Simulation summary

GaN in the flat-layer P6_3/mmc-type hexagonal structure (planarity imposed), with Sr on 12.5% and Ti on 12.5% of cation sites, stress-free, Ga36Sr6Ti6N48 SQS supercell, one configuration
functional: DFT (r2SCAN)
remark: not checked against measurements
ΔE vs. wurtzite (B4): 359.4 meV per formula unit

Zn0.67Mg0.33O, layered hexagonal, buckling suppressed by constraint, Sr dopant on 8.33% of cation sites, stress-free, Zn28Mg16Sr4O48 SQS supercell, one configuration
functional: DFT (LDA)
remark: not checked against measurements
ΔE vs. wurtzite (B4): 66.4 meV per formula unit